DFT results

1. Ba2SrSb2 (P-3m1): DFT (PBEsol) G_H 12.49 GPa, Young's modulus (Voigt–Reuss–Hill average) 32.78 GPa, C11 47.81 GPa, C12 26.32 GPa, C13 17.30 GPa